WO₃(001) (monoclinic, clean surface), ordered monolayer of the sulfonic acid C10H5F17O3S (R-SO3H → RSO3* + H*, R = 1H,1H,2H,2H-perfluorodecyl, H* on a surface anion), 1.84 molecules per nm², 1 per cell by r2SCAN+rVV10 on rev-vdW-DF2 geometries (remark: not checked against measurements; protons moved, so the layer isn't quite the equation's product) → reaction energy per molecule (from the uncoated surface and the gas, negative if favourable) -2.24 eV
clean (101) facet of anatase-phase TiO₂, ordered monolayer of the alcohol C8H18O (R-OH → RO* + H*, R = octyl, H* on a surface anion), 3.45 molecules per nm², 2 per cell by r2SCAN+rVV10 on rev-vdW-DF2 geometries (remark: not checked against measurements; protons moved, so the layer isn't quite the equation's product) → reaction energy per molecule (from the uncoated surface and the gas, negative if favourable) -1.58 eV
silanol-terminated alpha-quartz SiO₂(0001) (9.7 OH nm⁻², all geminal), ordered monolayer of the aminosilane C12H29NSi (O-H* + R-SiMe2(NMe2) → O-SiMe2R* + HNMe2, R = octyl), 3.25 molecules per nm², 2 per cell by rev-vdW-DF2 (remark: not checked against measurements) → reaction energy per molecule (from the uncoated surface and the gas, negative if favourable) -0.67 eV, reaction energy per area (from the uncoated surface and the gas, negative if favourable) -2.2 eV/nm²
HfO₂(-111) (monoclinic, clean surface), ordered monolayer of the phosphonic acid C11H23O3P (R-PO(OH)2 → RPO3H* + H*, R = undec-10-enyl, H* on a surface anion), 4.58 molecules per nm², 2 per cell by rev-vdW-DF2 (remark: not checked against measurements; a proton has passed between the heads, so the equation gives their average form) → reaction energy per molecule (from the uncoated surface and the gas, negative if favourable) -3.34 eV, reaction energy per area (from the uncoated surface and the gas, negative if favourable) -15.3 eV/nm²
bare W(110), ordered monolayer of the alkyne C6H10 (R-C≡CH → RCC* + ½ H2, R = butyl), 4.04 molecules per nm², 2 per cell by r2SCAN+rVV10 on rev-vdW-DF2 geometries (remark: not checked against measurements) → reaction energy per molecule (from the uncoated surface and the gas, negative if favourable) -4.29 eV, work function of the uncoated surface 5.02 eV
unmodified copper (111), ordered monolayer of the phosphonic acid C6H2F5O3P (R-PO(OH)2 → RPO3H* + ½ H2, R = pentafluorophenyl), 3.04 molecules per nm², 1 per cell by optB88-vdW on rev-vdW-DF2 geometries (remark: not checked against measurements) → reaction energy per molecule (from the uncoated surface and the gas, negative if favourable) -1.92 eV
pristine Cu₂O(111), ordered monolayer of the alcohol C4H10O (R-OH → RO* + H*, R = butyl, H* on a surface anion), 4.84 molecules per nm², 3 per cell by r2SCAN+rVV10 on rev-vdW-DF2 geometries (remark: not checked against measurements; a non-stoichiometric surface may be more stable; not every molecule is bonded to the surface; protons moved, so the layer isn't quite the equation's product; includes a rearrangement of the surface) → reaction energy per molecule (from the uncoated surface and the gas, negative if favourable) -1.38 eV
bare α-Al2O3(0001), ordered monolayer of the amine C18H39N (R-NH2 → RNH2*, R = octadecyl), 3.41 molecules per nm², 2 per cell by optB88-vdW on rev-vdW-DF2 geometries (remark: not checked against measurements) → reaction energy per molecule (from the uncoated surface and the gas, negative if favourable) -3.86 eV
unmodified ruthenium (0001), ordered monolayer of the alcohol C12H26O (R-OH → RO* + ½ H2, R = dodecyl), 5.29 molecules per nm², 1 per cell by r2SCAN+rVV10 on rev-vdW-DF2 geometries (remark: not checked against measurements) → reaction energy per molecule (from the uncoated surface and the gas, negative if favourable) -1.70 eV, work function of the uncoated surface 5.16 eV
unmodified cobalt (0001), ordered monolayer of the amine C18H39N (R-NH2 → RNH2*, R = octadecyl), 4.76 molecules per nm², 1 per cell by optB88-vdW on rev-vdW-DF2 geometries (remark: not checked against measurements) → reaction energy per molecule (from the uncoated surface and the gas, negative if favourable) -2.84 eV
hydrogen-terminated silicon (111) surface with a single hydrogen atom on every outermost silicon atom, ordered monolayer of the alkyne C14H26 (Si-H* + R-C≡CH → Si-CH=CHR*, R = dodecyl), 3.91 molecules per nm², 2 per cell by rev-vdW-DF2 (remark: not checked against measurements) → reaction energy per molecule (from the uncoated surface and the gas, negative if favourable) -2.99 eV, reaction energy per area (from the uncoated surface and the gas, negative if favourable) -11.7 eV/nm²
unmodified gold (111), ordered monolayer of the phosphonic acid C10H6F17O3P (R-PO(OH)2 → RPO3H* + ½ H2, R = 1H,1H,2H,2H-perfluorodecyl), 2.75 molecules per nm², 1 per cell by r2SCAN+rVV10 on rev-vdW-DF2 geometries (remark: not checked against measurements; without the herringbone reconstruction) → reaction energy per molecule (from the uncoated surface and the gas, negative if favourable) -1.34 eV, work function of the uncoated surface 5.28 eV
bare wurtzite ZnO(10-10), ordered monolayer of the thiol C4H10S (R-SH → RS* + H*, R = butyl, H* on a surface anion), 3.98 molecules per nm², 2 per cell by r2SCAN+rVV10 on rev-vdW-DF2 geometries (remark: not checked against measurements) → reaction energy per molecule (from the uncoated surface and the gas, negative if favourable) -2.26 eV
unmodified molybdenum (110), ordered monolayer of the alkyne C14H26 (R-C≡CH → RCC* + ½ H2, R = dodecyl), 4.77 molecules per nm², 1 per cell by rev-vdW-DF2 (remark: not checked against measurements) → reaction energy per molecule (from the uncoated surface and the gas, negative if favourable) -4.30 eV, reaction energy per area (from the uncoated surface and the gas, negative if favourable) -20.5 eV/nm², work function of the uncoated surface 4.83 eV
(0001) surface of β-Si₃N₄ with OH and NH coverages of 6.0 and 6.0 nm⁻², ordered monolayer of the silanetriol C12H12O3Si (O-H* + R-Si(OH)3 → O-Si(OH)2R* + H2O, R = biphenyl-4-yl), 2 molecules per nm², 1 per cell by rev-vdW-DF2 (remark: not checked against measurements; the silanes aren't cross-linked) → reaction energy per molecule (from the uncoated surface and the gas, negative if favourable) -1.27 eV, reaction energy per area (from the uncoated surface and the gas, negative if favourable) -2.5 eV/nm²
pristine TiN(100), ordered monolayer of the thiol C18H38S (R-SH → RS* + ½ H2, R = octadecyl), 3.2 molecules per nm², 2 per cell by optB88-vdW on rev-vdW-DF2 geometries (remark: not checked against measurements) → reaction energy per molecule (from the uncoated surface and the gas, negative if favourable) -3.33 eV